Calculated properties

Q: What does revTPSS give for NiPt3GeSi3 (Pm) (remark: doubtful: it includes the strain energy of another functional's geometry)?
A: The mixing enthalpy with respect to Pm Pt₄GeSi₃ and Pm Ni₄GeSi₃ is 5.286 meV/atom.